Calculated properties

A sheet of Zn2PbGeO4 was studied in MACE-MPA-0 (machine-learned potential) (remark: doubtful: the cell and its end members may not have kept one structure), where its alloy formation energy referenced to the corresponding ZnPbO2 and ZnGeO2 sheets equals -39.38 meV per atom.
The (010) surface of Pb2O3 in Cmcm (22.2 Å film) was studied in DFT-PBEsol, where its γ_surf equals 0.33 J/m².
The (11-20) surface of TaWMoP3 in P3m1 (8.1 Å film) was studied in DFT-PBEsol, where its mean nearest-neighbour distance equals 2.414 Å, its distance between the top and bottom atomic planes of the slab equals 6.739 Å and its separation of the closest pair of atoms equals 2.348 Å.
the (001) orthorhombic SnAg2BaS4 surface in I222 (d_slab = 4.2 Å) was studied in DFT-PBE, where its ionization potential equals 5.72 eV.
the (11-20) rhombohedral Al2CTe surface in R3m (d_slab = 7.3 Å) was studied in DFT (LDA), where its theoretical direct gap E_g,dir equals 0.867 eV.
The (100) surface of Mg5S3Te2 in I-4m2 (6.4 Å film) was studied in DFT-HSE06, where its theoretical band gap equals 2.75 eV.
Within PBE+D3, Ge substituting for In in beta-InSe in P63/mmc (1 in 16) (remark: doubtful: it includes the strain energy of another functional's geometry) is found to have a substitution energy E_sub of 1.21 eV.
the (0001) corundum-type In2S3 surface (d_slab = 5.9 Å) was studied in DFT-PBEsol, where its mean nearest-neighbour distance equals 2.447 Å, its distance between the top and bottom atomic planes of the slab equals 3.187 Å and its separation of the closest pair of atoms equals 2.402 Å.